First-principles data

Si on C's site near the interface of SiO2 on the polar faces of 4H-SiC (model 3), 0.7 Å into the 4H-SiC from interface 1, the Si face, (0001), of 4H-SiC against SiO2, at a site bonded to 4 Si; HISS (remark: one site in one model; the same calculation in HSE06 missed its lab check); thermodynamic transition level ε(+2/0) relative to the 4H-SiC valence band maximum 0.30 eV